Simulation summary

When silver orthoperiodate (Ag5IO6) (R-3c, No. 167) is calculated with r2SCAN shifted to the HSE06 gap, the refractive index at 589 nm (E ⊥ c) is 2.67 and the c-axis refractive index at 589 nm is 2.54. We ran r2SCAN+rVV10 on CeRa2S4 (Pbam, No. 55) and found that its hole effective mass along b is 2.3 m₀, its c-axis hole mass mh,c is 3.1 m₀ and its a-axis hole effective mass is 4.5 m₀. We ran r²SCAN on TaRh2Zn (I4/mmm) and found that its number of 5d electrons per tantalum atom in filled states is 3.9, its normalized first moment of the occupied Ta 5d projected density of states about EF is -3.77 eV, its number of 4d electrons per rhodium atom in filled states is 8.4, its normalized first moment of the occupied Rh 4d projected density of states about EF is -3.52 eV, its number of 3d electrons per zinc atom in filled states is 10 and its normalized first moment of the occupied Zn 3d projected density of states about EF is -7.69 eV. We ran r2SCAN+rVV10 shifted to the HSE06 gap on CuTlRbCl5 (C2/c, No. 15) and found that its long-wavelength index of refraction is 2.63, its electronic contribution to the dielectric constant is 6.94, its refractive index at 589 nm is 1.71, its long-wavelength birefringence is 0.421, its double refraction for 589 nm light is 0.668 and its absorption threshold for vertical transitions at α = 1 μm⁻¹ is 0.88 eV.